Calculations on monoclinic WMo2TaO8 (P2/m, no. 10) with PET-OMAD-S (machine-learned potential) yield a cell volume per atom of 11 Å³ per atom.